Calculated properties

compound & system & method & remark & energy to remove that N from the film and insert it into the electrode [eV] \\
\hline
a shorted capacitor of wurtzite Al0.67Sc0.33N (0001) between Pt(111) electrodes & 8 cation planes thick, ordered alloy with zigzag chains of the rarer cation, fcc Pt strained to fit the film, abrupt single-domain model, polarized from bottom to top, with one N moved from the film's outermost layer into the electrode at the bottom interface, one per 55 Å², neutral cell & PBEsol with a finer k-mesh on r2SCAN+rVV10 geometries & not checked against measurements; an electrode reconstructed & 1.89 \\
short-circuited Ir(111)/wurtzite Al$_{0.67}$Sc$_{0.33}$N(0001)/Ir(111) capacitor & 8 cation planes thick, ordered alloy with zigzag chains of the rarer cation, fcc Ir strained to fit the film, abrupt single-domain model, polarized from bottom to top, with one N moved from the film's outermost layer into the electrode at the bottom interface, one per 55 Å², neutral cell & PBEsol on r2SCAN+rVV10 geometries & not checked against measurements & 2.54 \\